Computed values

According to r2SCAN, Ba4Ru2SO7 (space group C2/m, #12) has a formation energy from the elements of -2.0 eV atom⁻¹.
According to AM05, Pt3AgCu2Al2 (space group Pmmm, #47) (remark: doubtful: it includes the strain energy of another functional's geometry) has a formation energy from the elements of -0.6 eV atom⁻¹.
At the MS2 level, Hf6PtSn (space group P-3, #147) (remark: doubtful: it includes the strain energy of another functional's geometry) shows a formation energy from the elements of -0.5 eV atom⁻¹.
According to TM, Sc2FeAg (space group P4/mmm) (remark: doubtful: it includes the strain energy of another functional's geometry) has a formation energy from the elements of -0.2 eV atom⁻¹.
At the r2SCAN level, ordered Sn0.5Si0.5Pb3 (space group Amm2, #38) shows a formation energy from the elements of 0.2 eV atom⁻¹.
At the PBEsol level, Hf3Sn (space group P63/mmc, #194) shows a formation energy from the elements of -0.3 eV atom⁻¹.
According to MACE-MPA-0 (machine-learned potential), BeHgPbSe4 (space group Ama2) has a formation energy from the elements of -0.3 eV atom⁻¹.
At the MACE-MPA-0 (machine-learned potential) level, LiP3O8 (space group C2/m, #12) (remark: doubtful: it relaxed to a cell whose proportions differ from the given one's by over 8%) shows a formation energy from the elements of -2.2 eV atom⁻¹.